BLYP gives nickel-site lithium in hexagonal Cs2Ni3S4 (P6_3/mmc, no. 194) (sublattice concentration 1/12) (remark: doubtful: it includes the strain energy of another functional's geometry) a substitution energy E_sub of -1.1 eV.
r2SCAN+SOC gives molybdenum-site rhodium in γ-MoC (P-6m2, no. 187) (sublattice concentration 1/18) a substitution energy E_sub of 1.9 eV.
PBEsol gives aluminum-site gallium (next to 2 Al and 6 Au) in monoclinic La2Au7Al3 (P2/m, no. 10) (sublattice concentration 1/6) a substitution energy E_sub of 0.2 eV.
optB88-vdW predicts that palladium-site yttrium in tetragonal TaPd (P4/nmm, no. 129) (sublattice concentration 1/16) (remark: doubtful: it includes the strain energy of another functional's geometry) has a substitution energy E_sub of 2.0 eV.
PET-OMat-S (machine-learned potential) predicts that Zr substituting for Ni in NiSi2 (Fm-3m) (1 in 8) has a substitution energy E_sub of 2.2 eV.
PBEsol predicts that nickel-site copper in hexagonal Tb2NiAs2 (P6_3/mmc, no. 194) (sublattice concentration 1/6) has a substitution energy E_sub of 0.3 eV.
r2SCAN predicts that tin-site arsenic (site 2 of 6) in monoclinic Sn3GeSi2 (Cm, no. 8) (sublattice concentration 1/18) (remark: doubtful: the k-mesh, or the interpolation on it, may be too coarse) has a substitution energy E_sub of 0.5 eV.
PBEsol gives arsenic-site selenium (site 2 of 2) in monoclinic In4P2AsSb (Cm, no. 8) (sublattice concentration 1/4) (remark: doubtful) a substitution energy E_sub of -0.2 eV.
WC gives chlorine-site sulfur (site 2 of 2) in orthorhombic ordered CsCl0.75Br0.25 (Cmmm, no. 65) (sublattice concentration 1/12) (remark: doubtful: it includes the strain energy of another functional's geometry) a substitution energy E_sub of 3.6 eV.
vdW-DF3-opt1 gives hafnium-site titanium in hexagonal CaHfCu4Al2 (P-6m2, no. 187) (sublattice concentration 1/4) (remark: doubtful: it includes the strain energy of another functional's geometry) a substitution energy E_sub of 0.3 eV.
MACE-MPA-0 (machine-learned potential) gives Te substituting for S (next to 1 Sb) in a sheet of SbS2 (1 in 20) a substitution energy E_sub of 0.3 eV.
r2SCAN+D3(BJ) gives selenium-site sulfur in tetragonal CdInAlSe4 (I-4, no. 82) (sublattice concentration 1/20) (remark: doubtful: it includes the strain energy of another functional's geometry) a substitution energy E_sub of -0.3 eV.
SevenNet-0 (machine-learned potential) gives Ga substituting for Pb in PbB2ZrO6 (R-3) (1 in 7) a substitution energy E_sub of 1.3 eV.
SevenNet-0 (machine-learned potential) gives Al substituting for Mg in Mg6SiO8 (Fm-3m) (1 in 12) a substitution energy E_sub of 1.8 eV.
rMS-RPBEl predicts that Ru substituting for Ge in D019 Fe3Ge (P63/mmc) (1 in 6) (remark: doubtful: it includes the strain energy of another functional's geometry) has a substitution energy E_sub of 2.2 eV.
r2SCAN+SOC gives P substituting for As in Hf2Ni9As (P4/mmm) (1 in 4) (remark: doubtful: it includes the strain energy of another functional's geometry) a substitution energy E_sub of -0.3 eV.